First-principles data

The reaction HfCp(NMe2)3 → C11H22HfN3* + H* (by C-H scission; HfCp(NMe2)3 = (cyclopentadienyl)tris(dimethylamido)hafnium) at a full inhibitor layer of butyltrihydroxysilane (bound by Si(nBu)(OH)3 → SiC4H11O3* + ½ H2; 5.1 per nm²), less one molecule per cell, on pristine Ru(0001) (1.57 nm² cell) was studied in r2SCAN+rVV10 (remark: not checked against measurements; a product has no bond to the surface, and might desorb; the reference layer relaxed to a lower form), where its reaction energy from the separated reactants to the adsorbed products equals 0.45 eV.